Calculations on the intrinsic stacking fault on (111) in a random fcc Au0.917Pt0.083 alloy (without segregation) with r²SCAN (remark: rough) yield a normal displacement across the fault (positive for expansion) of 0.05 Å.
Calculations on the (111) coherent twin boundary in scandium trialuminide (Al<sub>3</sub>Sc) in Pm-3m with r²SCAN (remark: rough) yield a dilatation normal to the fault plane of -0.05 Å.
With r²SCAN, we obtain for the I1 stacking fault on (0001) in GaN in P63mc (under 2% compressive biaxial strain in the plane) a dilatation normal to the fault plane of 0.003 Å and a −eΔφ across the fault, going toward the cation face (φ = electrostatic potential) of -0.067 eV.
With r²SCAN, we obtain for the (111) coherent twin boundary in gallium(III) arsenide (GaAs) in F-43m (a rotation twin, under 3% compressive strain along the plane's normal, counting the work against that constant stress) a dilatation normal to the fault plane of 0.023 Å and a −eΔφ across the fault, going toward the cation face (φ = electrostatic potential) of 0.000 eV.
Calculations on the (110) antiphase domain boundary with a lateral shift in aluminum nitride (AlN) in F-43m (after sliding sideways from the ideal structure) with r²SCAN yield a dilatation normal to the fault plane of 0.218 Å.
With r²SCAN, we obtain for the midpoint of the slip by 1/6[11-2] on (111) in Ir in Fm-3m (in a short supercell) (remark: rough) a dilatation normal to the fault plane of 0.07 Å.
With r²SCAN, we obtain for the (110) antiphase domain boundary with a lateral shift in zinc(II) sulfide (ZnS) in F-43m (after sliding sideways from the ideal structure) a dilatation normal to the fault plane of 0.311 Å.
With r²SCAN, we obtain for the (111) ESF in boron nitride (BN) in F-43m a dilatation normal to the fault plane of 0.037 Å and a −eΔφ across the fault, going toward the cation face (φ = electrostatic potential) of 0.082 eV.
With r²SCAN, we obtain for the (111) coherent twin boundary in indium(III) arsenide (InAs) in F-43m (a rotation twin, under 2% compressive biaxial strain in the plane) a dilatation normal to the fault plane of 0.002 Å and a −eΔφ across the fault, going toward the cation face (φ = electrostatic potential) of 0.005 eV.
Calculations on the anti-phase boundary on the (110) plane in cadmium telluride (CdTe) in F-43m (after sliding sideways from the ideal structure, under 3% compressive strain along the plane's normal, counting the work against that constant stress) with r²SCAN yield a dilatation normal to the fault plane of 0.105 Å.
With r²SCAN, we obtain for the (111) coherent twin boundary with an anion twin plane in niobium(IV) carbide (NbC) in Fm-3m (remark: rough) a dilatation normal to the fault plane of 0.16 Å.
With r²SCAN, we obtain for the intrinsic I<sub>1</sub> fault on the (0001) plane in indium(III) nitride (InN) in P6<sub>3</sub>mc (with 10×10²⁰ free electrons per cm³) a dilatation normal to the fault plane of 0.017 Å.
With r²SCAN, we obtain for the halfway point of the 1/2[1-11](110) slip path in a random bcc W<sub>0.917</sub>Ti<sub>0.083</sub> alloy (without segregation) (remark: rough) a normal displacement across the fault (positive for expansion) of 0.18 Å.
With r²SCAN, we obtain for the half-slipped configuration for 1/6[11-2] slip on (111) in a random fcc Cu<sub>0.5</sub>Pt<sub>0.5</sub> alloy (without segregation) (remark: rough) a normal displacement across the fault (positive for expansion) of 0.06 Å.
With r²SCAN, we obtain for the inclusion of four hexagonally stacked layers on (111) in SiC in F-43m (both faces together) a dilatation normal to the fault plane of 0.035 Å and a −eΔφ across the fault, going toward the cation face (φ = electrostatic potential) of 0.501 eV.
Calculations on the anti-phase boundary on the (110) plane in rhodium aluminide (RhAl) in Pm-3m (with a shift of 1/2[1-11], after sliding sideways from the ideal structure, under 3% compressive strain along the plane's normal, counting the work against that constant stress) with r²SCAN (remark: rough) yield a dilatation normal to the fault plane of 0.19 Å.